amorphous InGaZnO4 of low density (5.53 g/cm³), O atom (of a hydroxyl; neighbours Ga at 1.92 Å (which has 5 O), Zn at 2.09 Å (4 O), Zn at 2.13 Å (4 O); H at 0.979 Å; 0.98 Å from the defect) at interstitial H (charge +1; as a hydroxyl; nearest metals Zn at 2.4 Å, Zn at 2.4 Å, Zn at 2.4 Å, Ga at 2.4 Å and In at 2.7 Å)
functional: HSE06 on r²SCAN geometries
remark: such values missed their lab check; a learned potential made the glass
C_Q (e²qQ/h) of ¹⁷O: -6.22 MHz
asymmetry parameter η of the electric field gradient tensor: 0.60